First-principles data

* La2Rh4Ga3Al (space group C222, #21), substitutional Si impurity at the Ga site (5-fold site), site fraction 1/9: r2SCAN a-axis length 6.058 Å, b-axis lattice constant 6.064 Å, length of lattice vector c 10.17 Å, average bond length at the dopant site (5 nearest neighbors) 2.390 Å, lattice volume change on a per-atom basis -0.746 %
* BaAgBiS3 (space group P21/m), (100) surface, 8.2 Å film: HSE12 computed direct gap E_g,dir 1.140 eV
* La2Y3LuO9 (space group P3m1), neutral Lu-on-Y antisite (site 2 of 3), 45-atom cell: r2SCAN mean outward relaxation of the nearest neighbours around the defect -0.022 Å, maximum displacement of a host atom from its unrelaxed position 0.032 Å
* UReB4 (space group Cmmm, #65), (010) face, 13.9 Å slab: r2SCAN+SOC (remark: doubtful: it includes the strain energy of another functional's geometry) surface energy σ 2.80 J/m²
* PtPdTeSe3 (space group Pc, #7), (010) face, 6.0 Å slab: r2SCAN DOS within ~0.2 eV of E_F 0.393 states/eV per atom
* ScRu2P2 (space group I4/mmm): PBEsol+DMFT computed electronic band gap 0.00 eV
* MoSi2-type Ti2Pd (space group I4/mmm), Y substituting for Ti, 1 in 18: r2SCAN+SOC DOS within ~0.4 eV of E_F 0.728 states/eV per atom
* InSbSe (space group Cm): AK13 computed largest eigenvalue gap in the neighborhood of the Fermi level 1.692 eV, computed occupied-unoccupied gap 1.692 eV
* BaPt4Si4 (space group I4/m, #87), (100) face, 8.4 Å slab: BLYP vacuum work function 3.51 eV
* Ir4Co5 (space group I4/mmm, #139), (110) face, 11.0 Å slab: r2SCAN+rVV10 surface energy σ 3.04 J/m²
* Ti5Ta (space group P2/m): rVV10 DOS within ~0.4 eV of E_F 1.623 states/eV per atom
* HfSn2Se6 (space group R-3, #148), isolated sheet, 1-layer: r2SCAN+D3(BJ) VBM depth below vacuum 6.43 eV
* KAg3ZrSeS3 (space group R3m, #160): PBEsol average volume per atom 25.9 Å^3/atom
* Ba2PdZn4Ge3 (space group C222): r2SCAN+SOC DOS within ~0.4 eV of E_F 0.256 states/eV per atom
* NbOBr3 (niobium oxide tribromide) (space group P-42_1m, #113): HSE06+D3 computed largest eigenvalue gap in the neighborhood of the Fermi level 3.135 eV, computed occupied-unoccupied gap 3.135 eV
* In2GaAl5N8 (space group Cm), Sc substituting for In (site 1 of 2), 1 in 4: GW (G₀W₀@PBE) computed largest eigenvalue gap in the neighborhood of the Fermi level 3.395 eV, computed occupied-unoccupied gap 3.395 eV